Computed values

formula	space group	case	method	remark	result	measured
trigonal Te	P3121	-	PBE+D4	-	Voigt–Reuss–Hill shear modulus 24.52 GPa; Young's modulus (Voigt–Reuss–Hill average) 60.65 GPa; second-order elastic constant C<sub>11</sub> 58.61 GPa; second-order elastic constant C<sub>12</sub> 13.67 GPa; second-order elastic constant C<sub>13</sub> 34.32 GPa; second-order elastic constant C<sub>33</sub> 84.96 GPa	shear modulus 16 GPa (trigonal), Young's modulus 41 GPa, C11 34.4 GPa (single crystal), C12 9 GPa (single crystal, 293 K, ultrasonic), C13 25 GPa (trigonal, adiabatic), C33 72.2 GPa (trigonal, single crystal)
HfO<sub>2</sub>	No. 180	-	HSE06@PBE	-	theoretical band gap E<sub>g</sub> 6.03 eV	HfO2 (monoclinic, P21/c): band gap 5.8 eV
Na<sub>3</sub>NbO<sub>8</sub>	No. 121	(001) in-plane biaxial strain of +2%	PW91	doubtful	directionally averaged hole effective mass (harmonic mean) 6.293 m_e	-
layered perovskite Sr<sub>2</sub>RuO<sub>4</sub>	No. 139	(001) in-plane biaxial strain of -0.8%	DFT-PBE	-	cell parameter a 3.850 Å; length of lattice vector c 12.96 Å; theoretical density 5.885 g/cm^3; mean nearest-neighbour distance 2.128 Å; shortest center-to-vertex distance in the Sr coordination polyhedron 2.454 Å; longest Sr–neighbour distance in the first coordination sphere 2.729 Å	unstrained Sr2RuO4 (I4/mmm): a = 3.87, c = 12.74 Å; unstrained Sr2RuO4 (K2NiF4 type, I4/mmm): density 5.911 g/cm³
Ni	-	-	DFT-PBEsol	-	net spin moment 0.64 μ_B/atom	saturation moment per atom 0.61 μB (fcc, 298 K)
Ba<sub>2</sub>PbHf<sub>3</sub>O<sub>9</sub>	No. 123	(110) in-plane biaxial strain of +1.5%	DFT-PBE	-	volume 15.0 Å3/atom	-
Rb<sub>2</sub>KAsF<sub>6</sub>	No. 225	-	DFT-PBEsol	-	theoretical min. direct gap 4.506 eV	-
AlGaAs<sub>2</sub>	No. 216	-	PBE+D3(BJ)	doubtful: it includes the strain energy of another functional's geometry	energy per atom referenced to the P-4m2 atomic arrangement -0.690 meV/atom	-
WSeS	No. 164	-	GFN1-xTB (tight binding)	-	volume 17.9 Å3/atom	-
Ni<sub>2</sub>Pt<sub>3</sub>PdSi<sub>3</sub>	No. 38	-	MACE-MPA-0 (machine-learned potential)	without LO-TO splitting	highest optical phonon frequency at Γ 412 1/cm	-
Si<sub>5</sub>GeN<sub>8</sub>	No. 9	+6.75% shear deformation between [001] and [010]	PET-OMAD-S (machine-learned potential)	-	strain energy 17.53 meV/atom; shear stress σ<sub>s</sub> 7.722 GPa	-
Cs2LuTa2O8	P4/mmm	-	SevenNet-0 (machine-learned potential)	-	bulk modulus B<sub>0</sub> 56 GPa	-
In<sub>3</sub>AlP<sub>2</sub>As<sub>2</sub>	No. 8	-	vdW-DF-C09	-	theoretical band gap E<sub>g</sub> 0.69 eV	-
SnWO<sub>5</sub>	No. 6	-3.6% strain along [001], no Poisson relaxation	DFT-PBE	doubtful	electron effective mass 0.53 m_e	-
Sr<sub>2</sub>SnZrO<sub>6</sub>	No. 123	-	DFT-PBE	-	electron effective mass 0.31 m_e	-
PtNiAu<sub>2</sub>	No. 10	-	MACE-MPA-0 (machine-learned potential)	without LO-TO splitting	highest optical phonon frequency at Γ 188 1/cm	-
IrPtNi6Si8	Pm	+2.4% biaxial strain in the (001) plane	DFT-PBEsol	-	cell parameter a 5.322 Å; cell parameter along the b axis 3.470 Å; length of lattice vector c 11.12 Å; theoretical density 7.796 g/cm^3; mean nearest-neighbour distance 2.307 Å; shortest center-to-vertex distance in the Pt coordination polyhedron 2.378 Å	-
MgLu	No. 221	-	rev-vdW-DF2	-	near-Fermi-level density of states (DOS, window half-width ≈ 0.2 eV) 1.138 states/eV per atom; ⟨v<sub>F</sub>⟩ 3.739 10⁵ m/s	-
HfZrTaNb2N5	Imm2	-	SevenNet-l3i5 (machine-learned potential)	-	formation enthalpy -1.28 eV/atom	-
La<sub>2</sub>V<sub>2</sub>O<sub>9</sub>	No. 12	-	PET-OMat-S (machine-learned potential)	-	lowest q = 0 optical phonon frequency ν<sub>opt</sub> (minus sign if imaginary) -682.6 1/cm	-
MgCdGeSiO<sub>6</sub>	No. 146	(0001) in-plane biaxial strain of -1.5%	DFT-PBEsol	-	volume 9.9 Å3/atom	-
Au<sub>3</sub>AsS<sub>3</sub>	No. 160	-	DFT-r2SCAN	-	theoretical density 8.213 g/cm^3; mean nearest-neighbour distance 2.280 Å; cell parameter a 10.22 Å; length of lattice vector c 5.109 Å; mean distance d<sub>avg</sub> of the 3 nearest atoms from the Au site 2.617 Å	-
FeCoNi<sub>2</sub>	No. 164	-	PET-OMat-S (machine-learned potential)	without LO-TO splitting	highest optical phonon frequency at Γ 286 1/cm	-
LaYTe6	-	sheet, +1.5% biaxial strain in its plane	DFT-PBEsol	-	strain energy 6.104 meV/atom; mean normal membrane stress (tension positive) 2.653 N/m	-
Li4Sr	P63/mmc	-	DFT-PBEsol	-	near-Fermi-level density of states (DOS, window half-width ≈ 0.4 eV) 0.640 states/eV per atom	-
HfTiO4	P21/c	-	DFT-r2SCAN	doubtful: it includes the strain energy of another functional's geometry	relative total energy (Pc phase taken as zero) 24.58 meV/atom	-
Ta<sub>3</sub>Nb<sub>4</sub>N<sub>7</sub>	No. 12	P = 1.5 GPa	PET-OMAD-S (machine-learned potential)	-	volume 10.5 Å3/atom	-
Pb6C5Ge	P3m1	-	rev-vdW-DF2	-	volume 20.9 Å3/atom	-
YScIn<sub>2</sub>N<sub>4</sub>	No. 25	+1.6% strain along [100], no Poisson relaxation	optB86b-vdW	-	strain energy 3.317 meV/atom; uniaxial stress σ (positive in tension) 5.346 GPa	-
Ga<sub>4</sub>ScAlN<sub>6</sub>	No. 8	-3.6% strain applied along the [001] axis	DFT-r2SCAN	-	cell parameter a 11.91 Å; cell parameter along the b axis 3.249 Å; length of lattice vector c 7.357 Å; theoretical density 5.226 g/cm^3; mean nearest-neighbour distance 1.927 Å; shortest center-to-vertex distance in the Al coordination polyhedron 1.873 Å	-
CoAg<sub>2</sub>Cu	No. 25	(001) in-plane biaxial strain of +3%	DFT-PBEsol	doubtful	⟨v<sub>F</sub>⟩ 2.549 10⁵ m/s	-
GeSb<sub>2</sub>SeTe<sub>3</sub>	-	ultrathin sheet, +2% in-plane biaxial strain	PBE+D2	doubtful	electron affinity χ 4.14 eV	-